With MACE-MPA-0 (machine-learned potential), we obtain for Tl4SbAsBi2 in I-4 a frequency of the lowest Γ-point optical mode (negative values denote imaginary frequencies) of 14.90 cm⁻¹.